[PBE] (001)-oriented cubic ScN surface, film thickness 11.2 Å (remark: doubtful: it includes the strain energy of another functional's geometry): surface energy = 1.21 J m⁻²